Within HISS, ordered GdPd2Si0.5Ge1.5 (Amm2) is found to have a density of states within about 0.4 eV of the Fermi level of 0.351 states/eV per atom, a spin polarisation near the Fermi level of -6.05 %, a largest spin moment on one atom of 7.127 μB and an energy of mixing from GdPd2Si2 and GdPd2Ge2 in the I4/mmm structure of -1.993 meV/atom. TaV3Pt8Ni4 (I222) was studied in MACE-MPA-0 (machine-learned potential), where its bulk modulus equals 251 GPa. Within DFT (PBEsol), the (110) surface plane of Ta5RhPt4 (P4/mmm) (slab thickness = 7.9 Å) is found to have a computed band gap of 0.0 eV. The (001) surface plane of AgAl (P2_1/m) (slab thickness = 6.6 Å) was studied in DFT (PBEsol), where its surface energy equals 1.0 J/m2. The (100) surface plane of Ba4Bi2O (I4mm) (slab thickness = 5.2 Å) was studied in hybrid DFT (HSE06), where its electron affinity equals 1.5 eV. Cd substituting for Cu in LaCuO3 (R-3c) (12.5% Cd) was studied in PBEsol+DMFT, where its largest lasting moment of a d shell in the paramagnet equals 0.134 μB and its largest instantaneous moment of a d shell equals 0.942 μB. Within DFT (PBEsol), the (101) surface plane of La2PdGa10 (I4/mmm) (slab thickness = 12.9 Å) is found to have a work function of 4.2 eV. The point defect Al_Ge (next to 2 Ge and 2 Sn) in Sn5Ge5Si2 (Pm) (1 out of 10) was studied in DFT (PBEsol), where its substitution energy equals 0.2 eV. The (100) surface plane of ordered MgSn0.5Si0.5As2 (I-4) (slab thickness = 15.0 Å) was studied in HISS, where its computed band gap equals 1.8 eV. The (110) surface plane of LaCu2F6 (C2/m) (slab thickness = 7.4 Å) was studied in hybrid DFT (HSE06), where its computed band gap equals 0.6 eV. Within hybrid DFT (HSE06), the (010) surface of In3AlN2As2 (Cm) (7.3 Å film) is found to have a computed band gap of 0.7 eV. The (110) surface of Fe2Co2Pd (I4/mmm) (7.9 Å film) was studied in DFT (PBEsol), where its mean distance to the nearest neighbour equals 2.365 Å, its distance between the film's outermost nuclei equals 5.934 Å and its shortest distance between two atoms equals 2.282 Å. Cu2AlBS4 (C2) was studied in hybrid DFT (HSE06), where its computed band gap equals 3.1 eV. Within DFT (PBEsol), the neutral point defect V_Ti in Ba2LaTi2O7 (I4/mmm) (24-atom supercell) is found to have a mean outward shift of the defect site's first shell of neighbours of 0.150 Å and a largest shift of a host atom of 0.398 Å. Within DFT (r2SCAN), the point defect S_Se (site 2 of 3) in a sheet of CuNb2Se6 (1 out of 18) is found to have a substitution energy of -0.3 eV. The (100) surface plane of MoNi4 (I4/m) (slab thickness = 5.7 Å) was studied in DFT (PBEsol), where its work function equals 4.9 eV.